GGA-PBEsol run on MnFe₂Al (space group I4/mmm), Cr_Mn, 1 in 8 (remark: doubtful: the moment doesn't fit the electron count, so bands are partly filled on this k-mesh) finished: total magnetization of the cell = 2.337 μB, largest single-site spin moment (m_max) = 2.233 μB
DFT-LDA run on PbCdSSe (space group P3m1), Bi_Cd, 1 in 9 (remark: doubtful) finished: total magnetization of the cell = 0.001 μB, largest single-site spin moment (m_max) = 0.000 μB
GGA-PBEsol run on TiO₂ (space group P6₂22), Br_O, 5.56% Br finished: total magnetization of the cell = 0.926 μB, largest single-site spin moment (m_max) = 0.255 μB
GGA-PBEsol run on ZrO₂ (space group P4₂/nmc), P_O, 1 in 16 (remark: doubtful) finished: total magnetization of the cell = 1 μB, largest single-site spin moment (m_max) = 0.270 μB
GGA-PBE run on Cu₂AlGaO₄ (space group P-3m1), neutral Cu_Ga, 32-atom cell finished: total magnetization of the cell = 1.976 μB, largest single-site spin moment (m_max) = 0.764 μB
SCAN run on Al₄TeSe₂S (space group P3m1), Bi_Se (site 2 of 2), 1 in 8 (remark: doubtful) finished: total magnetization of the cell = 0.396 μB, largest single-site spin moment (m_max) = 0.155 μB
DFT-LDA run on GaAlO3 (space group R3c), Ge substituting for Al, 25% Ge (remark: doubtful: the moment doesn't fit the electron count, so bands are partly filled on this k-mesh) finished: total magnetization of the cell = 0.612 μB, largest single-site spin moment (m_max) = 0.354 μB
GGA-PBEsol run on InAl₂N₃ (space group P3m1), Se_N (site 4 of 6), 1 in 18 (remark: doubtful) finished: total magnetization of the cell = 0.092 μB, largest single-site spin moment (m_max) = 0.004 μB
r²SCAN+rVV10 run on Na₃Sc₃Ag₆As₄P₂ (space group P321), neutral Ag_As (next to 6 Ag and 3 Na), 36-atom cell (remark: doubtful: the moment doesn't fit the electron count, so bands are partly filled on this k-mesh) finished: total magnetization of the cell = 1.547 μB, largest single-site spin moment (m_max) = 0.130 μB
PW91 run on Ge₄Te₃Se, Sb_Te (site 2 of 2) in a sheet, 16.7% Sb (remark: doubtful) finished: total magnetization of the cell = 0.019 μB, largest single-site spin moment (m_max) = 0.006 μB
PBE+D3(BJ) run on Al₇P₂As₅ (space group R3m), Ge_As (site 4 of 5), 1 in 15 (remark: doubtful: the moment doesn't fit the electron count, so bands are partly filled on this k-mesh) finished: total magnetization of the cell = 0.556 μB, largest single-site spin moment (m_max) = 0.084 μB
GGA-PBEsol run on Zn₂PBr, Se_P in a sheet, 11.1% Se (remark: doubtful) finished: total magnetization of the cell = 0.500 μB, largest single-site spin moment (m_max) = 0.097 μB
PBE+D3(BJ) run on Ge3Si3N8 (space group P-6), In substituting for Ge, 1 in 6 (remark: doubtful: the moment doesn't fit the electron count, so bands are partly filled on this k-mesh) finished: total magnetization of the cell = 0.846 μB, largest single-site spin moment (m_max) = 0.264 μB
GGA-PBE run on CaB2PtO6 (space group R-3), Si substituting for B, 25% Si finished: total magnetization of the cell = 1.001 μB, largest single-site spin moment (m_max) = 0.505 μB
DFT-LDA run on Mo₂SSe₂Te (space group P3m1), Br_Se (site 1 of 2), 1 in 8 (remark: doubtful) finished: total magnetization of the cell = 0.000 μB, largest single-site spin moment (m_max) = 0.000 μB
GGA-PBE run on YN (space group F-43m), neutral Y vacancy, 32-atom cell finished: total magnetization of the cell = 3 μB, largest single-site spin moment (m_max) = 0.347 μB
DFT-LDA run on K₄BePAs (space group R3m), neutral V_As, 28-atom cell (remark: doubtful) finished: total magnetization of the cell = 0.001 μB, largest single-site spin moment (m_max) = 0.000 μB
GGA-PBEsol run on CSi2O6 (space group C2), neutral Si vacancy, 36-atom cell finished: total magnetization of the cell = 4 μB, largest single-site spin moment (m_max) = 0.573 μB
GGA-PBEsol run on Ge₂SnSiO₈ (space group Immm), neutral V_Ge, 36-atom cell finished: total magnetization of the cell = 3.916 μB, largest single-site spin moment (m_max) = 0.485 μB
GGA-PBE run on Sc₂InAl₃N₆ (space group P31m), O_N (next to 3 Al and 1 In), 1 in 18 finished: total magnetization of the cell = 0.925 μB, largest single-site spin moment (m_max) = 0.412 μB
GGA-PBE run on InAl₅N₆ (space group Cm), neutral V_Al (site 5 of 5), 36-atom cell finished: total magnetization of the cell = 3.002 μB
GGA-PBEsol run on rutile-type SiO₂, Bi_Si, 1 in 8 (remark: doubtful) finished: total magnetization of the cell = 0.498 μB, largest single-site spin moment (m_max) = 0.135 μB
r²SCAN run on spinel Si₃N₄, C_N, 3.12% C finished: total magnetization of the cell = 1 μB, largest single-site spin moment (m_max) = 0.293 μB
MS2 run on MgSnN2 (space group R3m), neutral Mg-on-Sn antisite, 28-atom cell finished: total magnetization of the cell = 2 μB, largest single-site spin moment (m_max) = 0.779 μB